Calculated properties

According to r²SCAN, AlB3N4 (space group P-4m2) has a directional harmonic mean hole mass ⟨1/m_h*⟩⁻¹ of 0.834 m_0.